First-principles data

We ran r²SCAN with HSE06 band edges on a hydrogen interstitial defect in orthorhombic Ca2Al2Sn2O9 [No. 60] (remark: further charges may be stable) and found that its ε(-/+) − E_v is 4.62 eV and its E_c − ε(-/+) is 0.21 eV.

We ran DFT-HSE06 on cobalt substituting for magnesium in cubic Mg3ZnO4 [No. 215] and found that its ε(0/+) − E_v is 1.72 eV and its E_c − ε(0/+) is 2.73 eV.

We ran DFT-HSE06 on Sn on In's site in Sc2In4O9 [P-3c1] (site 4d at 1/3 2/3 0.31) and found that its ε(0/+) − E_v is 3.99 eV and its E_c − ε(0/+) is 0.02 eV.

When antimony substituting for tin in orthorhombic Ag2SnSeS2 [No. 36] is calculated with DFT-HSE06 (remark: further charges may be stable), the ε(-/+) − E_v is 0.58 eV and the E_c − ε(-/+) is 0.46 eV.

When chlorine substituting for oxygen in scheelite yttrium orthoniobate is calculated with r²SCAN with HSE06 band edges, the ε(0/+) − E_v is 3.86 eV and the E_c − ε(0/+) is 1.60 eV.

When antisite germanium on the titanium sublattice in monoclinic TiGe2O6 [No. 15] is calculated with r²SCAN with HSE06 band edges (remark: further charges may be stable), the ε(0/+) − E_v is 0.99 eV and the E_c − ε(0/+) is 4.13 eV.

When chromium substituting for copper in příbramite (copper antimony diselenide) [No. 62] is calculated with DFT-HSE06, the ε(0/+) − E_v is 0.56 eV and the E_c − ε(0/+) is 0.65 eV.

We ran DD-RSH-CAM on nitrogen substituting for oxygen in triclinic Ag2VO2(AsO4) [No. 2] (crystallographic site 2i, (x, y, z) = (0.4, 0.62, 0.31)) and found that its ε(0/+) − E_v is 1.11 eV, its E_c − ε(0/+) is 3.12 eV, its ε(-/0) − E_v is 2.31 eV and its E_c − ε(-/0) is 1.92 eV.

We ran DFT-HSE06 on a vacant indium site in 3R-copper indium oxide and found that its ε(3-/2-) − E_v is 1.10 eV and its E_c − ε(3-/2-) is 0.59 eV.

When the vacancy-vacancy pair (Va_Hf–Va_O) in orthorhombic hafnium(IV) oxide (HfO2) [No. 29] is calculated with DFT-HSE06 (remark: the host may rearrange around v_Hf–v_O(+2); a lower state of v_Hf–v_O(+2) may be missing; the host may rearrange around v_Hf–v_O(+1)), the ε(+/2+) − E_v is 1.34 eV and the E_c − ε(+/2+) is 4.74 eV.

We ran DFT-HSE06 on interstitial H in Sr3InRhO6 [R-3c] (remark: further charges may be stable) and found that its ε(-/+) − E_v is 2.34 eV and its E_c − ε(-/+) is 0.98 eV.

We ran DFT-HSE06 on O vacancy in Ba3Sc(CO3)F7 [Cmcm] (site 8g at 0.1 0.59 0.25) (remark: further charges may be stable) and found that its ε(2-/-) − E_v is 7.07 eV and its E_c − ε(2-/-) is 0.07 eV.

We ran DFT-HSE06 on a vacant tantalum site in monoclinic Li5TaO5 [No. 12] and found that its ε(5-/3-) − E_v is 3.65 eV and its E_c − ε(5-/3-) is 1.71 eV.

We ran r²SCAN+rVV10 with HSE06 band edges on a tellurium self-interstitial in orthorhombic BaMgTe2 [No. 62] (remark: further charges may be stable) and found that its ε(-/0) − E_v is 1.63 eV, its E_c − ε(-/0) is 0.32 eV, its ε(2-/-) − E_v is 1.70 eV and its E_c − ε(2-/-) is 0.25 eV.

When interstitial H in K3BAs2 [C2/c] is calculated with DFT-HSE06, the ε(0/+) − E_v is 0.64 eV, the E_c − ε(0/+) is 1.46 eV, the ε(-/0) − E_v is 0.89 eV and the E_c − ε(-/0) is 1.21 eV.

When Zr on La's site in La2GeI2 [R-3m] is calculated with r²SCAN+rVV10 with HSE06 band edges, the ε(0/+) − E_v is 0.69 eV and the E_c − ε(0/+) is 0.02 eV.

We ran DFT-HSE06 on S vacancy in Ag2In2Se3S [C2] and found that its ε(0/2+) − E_v is 0.36 eV and its E_c − ε(0/2+) is 0.81 eV.

When a vacant cadmium site in monoclinic Cu2CdGeTe2S2 [No. 5] is calculated with r²SCAN with HSE06 band edges, the ε(-/0) − E_v is 0.07 eV, the E_c − ε(-/0) is 0.97 eV, the ε(2-/-) − E_v is 0.14 eV and the E_c − ε(2-/-) is 0.90 eV.

When O on Sb's site in AgIn2SbTe2 [Cmc21] is calculated with DFT-HSE06 (remark: further charges may be stable), the ε(-/+) − E_v is 0.25 eV and the E_c − ε(-/+) is 0.22 eV.

We ran r²SCAN with HSE06 band edges on V on Al's site in Ag2Al2SeS3 [C2] and found that its ε(+/2+) − E_v is 0.18 eV, its E_c − ε(+/2+) is 2.73 eV, its ε(0/+) − E_v is 0.89 eV, its E_c − ε(0/+) is 2.03 eV, its ε(-/0) − E_v is 2.58 eV and its E_c − ε(-/0) is 0.34 eV.

We ran DFT-HSE06 on P vacancy in CuAu-ordered InGaP2 [P-4m2] and found that its ε(0/+) − E_v is 1.27 eV and its E_c − ε(0/+) is 0.49 eV.

We ran DFT-HSE06 on chlorine substituting for oxygen in NASICON-type RbSn2(PO4)3 (on the 18f position with (x, y, z) = (0.09, 0.86, 0.7)) and found that its ε(-/+) − E_v is 4.55 eV and its E_c − ε(-/+) is 1.15 eV.

We ran DD-RSH-CAM on nitrogen substituting for selenium in tetragonal CuAlSnSe4 [No. 82] (remark: further charges may be stable) and found that its ε(-/0) − E_v is 1.50 eV and its E_c − ε(-/0) is 0.48 eV.

When a sodium self-interstitial in orthorhombic Na2AuSb [No. 63] is calculated with r²SCAN+rVV10 with HSE06 band edges, the ε(0/+) − E_v is 0.66 eV and the E_c − ε(0/+) is 0.01 eV.